porous organosilicate glass (SiCOH) with a CH3:Si ratio of 2:3 (Si27C18O45H54 model), reaction Si-CH3 + HCl → Si-Cl + CH4 of one molecule with one Si-CH3 bond, at one 1.84 Å bond picked for a low transition state, with the attacked Si bonded to O at 1.62, O at 1.62, O at 1.63 and C at 1.84 Å, and the leaving C to 3 H and 1 Si at angles of 111°, 111° and 112° to the bond by transition-state theory on r2SCAN+rVV10 (remark: not checked against measurements; the glass is a bond-switching model; no tunnelling or back reaction) => log₁₀(k0/s⁻¹) at 900 °C, with the zero-point term absorbed into the prefactor k0 11.9
Ta2O5 glass, reaction Ta-O + NH3 → Ta-NH2 + H-O of one molecule with one Ta-O bond, breaking one 2.04 Å bond, chosen for its low saddle-point energy, between an attacked Ta with 6 O ligands and a leaving O linking 2 Ta at an angle of 110° by transition-state theory on r2SCAN+rVV10 (remark: not checked against measurements; a learned potential made the glass; other bonds change too; includes the molecule's move from another atom, where it may react more easily; the attacked bond doesn't fully break; no tunnelling or back reaction) => log₁₀(k0/s⁻¹) at 25 °C, with the zero-point term absorbed into the prefactor k0 14.3, log₁₀(k0/s⁻¹) at 400 °C, with the zero-point term absorbed into the prefactor k0 13.8, log₁₀(k0/s⁻¹) at 900 °C, with the zero-point term absorbed into the prefactor k0 13.7
amorphous HfO2, reaction Hf-O + H2O → Hf-OH + H-O of one molecule with one Hf-O bond, at one 2.2 Å bond picked as typical, with the attacked Hf bonded to 6 O, and the leaving O to 4 Hf at angles of 99°, 102° and 105° to the bond by transition-state theory on r2SCAN+rVV10 (remark: not checked against measurements; a learned potential made the glass; other bonds change too; includes the molecule's move from another atom, where it may react more easily; rough, as the saddle's unstable mode wasn't resolved; the attacked bond doesn't fully break; a higher saddle may lie on the way; no tunnelling or back reaction) => log₁₀(k0/s⁻¹) at 25 °C, with the zero-point term absorbed into the prefactor k0 13.8, log₁₀(k0/s⁻¹) at 400 °C, with the zero-point term absorbed into the prefactor k0 13.4, log₁₀(k0/s⁻¹) at 900 °C, with the zero-point term absorbed into the prefactor k0 13.3
hydrogenated amorphous silicon nitride (SiN:H) with 20% H (modelled as Si44N62H26), reaction Si-H + NH3 → Si-NH2 + H2 of one molecule with one Si-H bond, at one 1.49 Å bond picked for a low product, with the attacked Si bonded to 1 H and 3 N, and the leaving H to 1 Si by transition-state theory on r2SCAN+rVV10 (remark: not checked against measurements; the glass is a bond-switching model; no tunnelling or back reaction) => log₁₀(k0/s⁻¹) at 25 °C, with the zero-point term absorbed into the prefactor k0 12.6, log10 of the first-order rate constant in s⁻¹ at 400 °C for a molecule adjacent to the bond -8.5, log₁₀ of the pseudo-first-order rate constant per bond in s⁻¹, in equilibrium with gas at 1 bar and 400 °C -9.5, log₁₀(k0/s⁻¹) at 400 °C, with the zero-point term absorbed into the prefactor k0 11.4, log10 of the first-order rate constant in s⁻¹ at 900 °C for a molecule adjacent to the bond -0.3, log₁₀ of the pseudo-first-order rate constant per bond in s⁻¹, in equilibrium with gas at 1 bar and 900 °C -3.1
carbon-doped oxide (SiCOH) with one CH3 per Si (amorphous Si22C22O33H66 model), reaction Si-O + H2 → Si-H + H-O of one molecule with one Si-O bond, scission of one 1.63 Å bond chosen for its low-lying transition state, with 3 O and 1 C around the attacked silicon and 2 Si subtending 132° at the leaving oxygen by transition-state theory on r2SCAN+rVV10 (remark: not checked against measurements; the glass is a bond-switching model; no tunnelling or back reaction) => log₁₀(k0/s⁻¹) at 900 °C, with the zero-point term absorbed into the prefactor k0 9.3
H-free a-SiO_xC_y with 9 at.% C (cell composition Si42C10O64), reaction Si-O + H2 → Si-H + H-O of one molecule with one Si-O bond, breaking one 1.67 Å bond, chosen for its low saddle-point energy, between an attacked Si with 4 O ligands and a leaving O linking 2 Si at an angle of 158° by transition-state theory on r2SCAN+rVV10 (remark: not checked against measurements; the glass is a bond-switching model; no tunnelling or back reaction) => log₁₀(k0/s⁻¹) at 25 °C, with the zero-point term absorbed into the prefactor k0 9.1, log10 of the first-order rate constant in s⁻¹ at 400 °C for a molecule adjacent to the bond -2.8, log₁₀ of the pseudo-first-order rate constant per bond in s⁻¹, in equilibrium with gas at 1 bar and 400 °C -4.9, log₁₀(k0/s⁻¹) at 400 °C, with the zero-point term absorbed into the prefactor k0 9.2, log10 of the first-order rate constant in s⁻¹ at 900 °C for a molecule adjacent to the bond 2.2, log₁₀ of the pseudo-first-order rate constant per bond in s⁻¹, in equilibrium with gas at 1 bar and 900 °C 0.1
LaAlO3 glass, reaction La-O + NH3 → La-NH2 + H-O of one molecule with one La-O bond, at one 2.37 Å bond picked for a low product, with the attacked La bonded to 6 O, and the leaving O to 4 La at angles of 96°, 115° and 138° to the bond by transition-state theory on r2SCAN+rVV10 (remark: not checked against measurements; a learned potential made the glass; other bonds change too; includes the molecule's move from another atom, where it may react more easily; the attacked bond doesn't fully break; no tunnelling or back reaction) => log₁₀(k0/s⁻¹) at 25 °C, with the zero-point term absorbed into the prefactor k0 15.2, log₁₀(k0/s⁻¹) at 400 °C, with the zero-point term absorbed into the prefactor k0 14.0, log₁₀(k0/s⁻¹) at 900 °C, with the zero-point term absorbed into the prefactor k0 13.7
amorphous SiCN:H dielectric whose H atomic fraction is 39% (represented by Si36N22C28H54), reaction Si-H + CH3OH → Si-OCH3 + H2 of one molecule with one Si-H bond, reaction at Si having 1 Si–H, 1 Si–N and 2 Si–C bonds, cleaving a representative 1.5 Å bond to H that is coordinated to 1 Si by transition-state theory on r2SCAN+rVV10 (remark: not checked against measurements; the glass is a bond-switching model; no tunnelling or back reaction) => log₁₀(k0/s⁻¹) at 25 °C, with the zero-point term absorbed into the prefactor k0 12.5, log10 of the first-order rate constant in s⁻¹ at 400 °C for a molecule adjacent to the bond -3.4, log₁₀ of the pseudo-first-order rate constant per bond in s⁻¹, in equilibrium with gas at 1 bar and 400 °C -6.3, log₁₀(k0/s⁻¹) at 400 °C, with the zero-point term absorbed into the prefactor k0 11.6, log10 of the first-order rate constant in s⁻¹ at 900 °C for a molecule adjacent to the bond 2.7, log₁₀ of the pseudo-first-order rate constant per bond in s⁻¹, in equilibrium with gas at 1 bar and 900 °C -1.6